DFT (PBEsol) predicts that the Σ27 (552)[1-10] symmetric tilt grain boundary in CsCl-type IrAl (remark: not checked against measurements; a lower structure may exist; may depend on the cell's size) has a specific grain boundary energy of 1.503 J m⁻².